First-principles data

## gaseous NbCl2⁻, anion of: niobium dichloride
ωB97M-V//ωB97X-D3(BJ) results
remark: a ground state's spin is unsure
ground state multiplicity M: 3

## amorphous-phase Si3N4, one He atom, deepest energy well in a single cell, centered 2.7 Å from the closest atom of the undisturbed matrix, with a closest contact of 2.71 Å between He and N
r²SCAN on r²SCAN+rVV10 geometries results
remark: not checked against measurements; a learned potential made the glass
solution energy (relative to the free gas, negative if bound): 0.13 eV

## bond scission of adsorbed BHCl2 that gives BCl2* and H* on nickel (111)
harmonic transition-state theory on optB88-vdW//rev-vdW-DF2 results
remark: the same calculation in rev-vdW-DF2 missed its lab check on barriers
lg(k_fwd/s⁻¹) at 200 °C: 12.0
lg(k_fwd/s⁻¹) at 300 °C: 12.4
lg(k_fwd/s⁻¹) at 400 °C: 12.6
log10 of the reverse rate coefficient in s⁻¹ per surface site at 300 °C, for unit coverages of the reacting species: 10.0
log10 of the probability of reaction per surface impingement from the gas at 300 °C: 0.0

## substitutional fluorine impurity (F_O) in an amorphous oxide of In and Zn in the atomic ratio 2:1, O site, originally CN = 4 with r(O–In) = 2.13, 2.17, 2.18, 2.24 Å
HSE06 hybrid DFT results
remark: a learned potential made the glass; not checked against measurements; one site in one model; in a larger cell the conduction band may take its electrons; includes a lasting rearrangement of the glass
E_CBM - E(-/+): -1.52 eV